First-principles data

| compound | space group | case | theory | remark | substitution energy [eV] |
|---|---|---|---|---|---|
| TiWMo2Si8 | P4/mmm | Fe substituting for Mo, 1 in 8 | r2SCAN-L | doubtful: it includes the strain energy of another functional's geometry | 1.49 |
| trigonal ZrSc2Ba3O9 | P-3m1, No. 164 | point defect Y_Sc, 1 out of 4 | hybrid DFT (HSE06) | doubtful: it includes the strain energy of another functional's geometry | 0.66 |